First-principles data

We ran PBEsol on a sheet of SnS2 (+1.2% biaxial strain in its plane) and found that its calculated minimum direct band gap is 1.794 eV.
We ran CAM-B3LYP on rhombohedral RbYbSe2 in R-3m, no. 166 ((0001)-plane biaxial strain: -0.5%) (remark: 4f levels left out) and found that its calculated minimum direct band gap is 6.246 eV.
We ran r2SCAN on tetragonal Tl2GeClBr5 in I4mm, no. 107 and found that its calculated minimum direct band gap is 1.030 eV.
We ran HSE06 on rhombohedral GeC (germanium carbide) in R3m, no. 160 (in the SiC lattice) and found that its calculated minimum direct band gap is 4.490 eV.
When orthorhombic ZrS3 (zirconium trisulphide) in Cmcm, no. 63 (+1% uniaxial strain parallel to [001]) is calculated with MN12-SX, the calculated minimum direct band gap is 2.079 eV. Measurements on unstrained ZrS3 (ZrSe3 type, P21/m) find a smallest direct gap of 2.57 eV (single crystal, E perpendicular to b, optical absorption).
We ran DD-r2SCANH+SOC on Mg2Zn3S2Se3 in Imm2 (+1% biaxial strain in the (010) plane) and found that its calculated minimum direct band gap is 3.463 eV.
When monoclinic ordered PbS0.75Te0.25 in C2/m, no. 12 is calculated with HSE06, the calculated minimum direct band gap is 1.004 eV.
We ran HSE06 on cubic ZnTe (zinc telluride) in F-43m, no. 216 and found that its calculated minimum direct band gap is 2.280 eV. Experimentally, ZnTe (F-43m) has a band gap of 2.25 eV (sphalerite, at Γ).